rhombohedral Na2TlAgCl6 in R3, No. 146 | r2SCAN+rVV10 | electron mass (in the ab plane): 0.71 m_e | electron mass (along c): 0.54 m_e
CuAm$_2$(SO$_4$)$_2$(TeO$_3$)$_2$ in #2 | r2SCAN | electron mass (at 26° from [10−1]): 18 m_e | electron mass (at 8° from [111]): 34 m_e
KVO2(SO4)·H2O in P212121 | r2SCAN | electron mass (along a): 1.2 m_e
Ca3SbP in R3c | r2SCAN+rVV10 | electron mass (in the ab plane): 1.5 m_e | electron mass (along c): 1.2 m_e